Calculated properties

Compound  Space group  Method  Remark  Bulk elastic modulus [GPa]  measured
MnPt2Sn4  R-3m  PBEsol  -  102  -
tetragonal GeS2  I-42d  LDA  doubtful: it relaxed to a cell whose proportions differ from the given one's by over 8%  30  GeS2 (amorphous): bulk modulus 13.5 GPa
CuAlSTe  Cc  r2SCAN  -  69  -
RbAlSe2  C2/c  PBEsol  -  15  -
Sc3UCo6Ge2  P3m1  SevenNet-0 (machine-learned potential)  -  131  -
CaCo4In6  I-42m  PBEsol  -  89  -
Ti2PdS6  P-1  PET-OMAD-S+D3(BJ) (machine-learned potential)  -  56  -
AgRh5Co6Al4  Cm  PET-OMat-S (machine-learned potential)  -  172  -
KTlCl2  R3m  SevenNet-l3i5 (machine-learned potential)  -  17  -
Pd3AuBi6Sb2  R-3  PBEsol  -  85  -
Co3IrAl4  Pmmm  PBEsol  -  206  -
SrCaMgAsSb  Cmc21  PET-MAD-S 1.6 (machine-learned potential)  -  39  -
aluminum orthoniobate  I41md  PBEsol  -  220  -
YHSe2  P21/m  rVV10  -  27  -
ScIrGa  P-62m  PET-OMat-S (machine-learned potential)  -  130  -
Fe5Ni  P-1  MEAM (force field)  -  173  -